Calculated properties

formula  symmetry  method  shear modulus [GPa]  Young's modulus of elasticity [GPa]
Na2Ba2O (sodium barium oxide)  #194  r2SCAN meta-GGA  6  16